Simulation summary

Calculations on gaseous WO2(OEt)2 (name: diethoxodioxotungsten) with G0W0@ωB97X-D3(BJ)//ωB97X-D3(BJ) (remark: not checked against measurements) yield a binding energy of occupied level 13, counted from the highest, with levels of like energy grouped of 16.6 eV, a binding energy of occupied level 14, counted from the highest, with levels of like energy grouped of 16.7 eV, a binding energy of occupied level 15, counted from the highest, with levels of like energy grouped of 16.9 eV, a binding energy of occupied level 16, counted from the highest, with levels of like energy grouped of 21.0 eV, a binding energy of occupied level 17, counted from the highest, with levels of like energy grouped of 24.5 eV and a binding energy of occupied level 18, counted from the highest, with levels of like energy grouped of 27.8 eV.
With G0W0@ωB97X-D3(BJ)//ωB97X-D3(BJ), we obtain for gaseous ScCl2(NHMe) (name: dichloro(methylamido)scandium) (remark: not checked against measurements) a binding energy of occupied level 13, counted from the highest, with levels of like energy grouped of 27.0 eV and a binding energy of occupied level 14, counted from the highest, with levels of like energy grouped of 39.7 eV.